{"compound": "polar orthorhombic (Pca21) ZrO2 with Sn on 6.25% of the cation sites", "system": "(001) film at 0% biaxial strain, one quasi-random Zr30Sn2O64 cell", "method": "PBEsol", "remark": "not checked against measurements", "mean static relative permittivity at constant strain": 26.3, "static relative permittivity ε_r along the film normal at constant strain": 28.3, "tr(ε_∞)/3": 5.50, "clamped static relative permittivity along a (long axis)": 22.1, "ε_22^S (static)": 28.4, "ε_c at fixed strain (static, polar axis)": 28.3}
{"compound": "gaseous W(CO)(NO)", "system": "name: carbonyl(nitrosyl)tungsten", "method": "ωB97M-V//ωB97X-D3(BJ)", "remark": "spin-contaminated", "W(6s) character of the attached electron's orbital at the anion's equilibrium geometry [%]": 63, "W(5d) character of the attached electron's orbital at the anion's equilibrium geometry [%]": 11, "residual weight of the relaxed anion's extra-electron orbital after projecting out the occupied free-atom shells [%]": 19, "√⟨r²⟩ of the excess-electron orbital at the anion's equilibrium structure [Å]": 2.0}